First-principles data

At the r²SCAN's bands fitted to HSE06's (without spin-orbit coupling) level, BiS6Sc3 (P2_1/m, No. 11) (temperature: 900, bands: hse06, doping: 19) shows a HSE06 band gap of the band structure used (negative for band overlap) of 2.42 eV.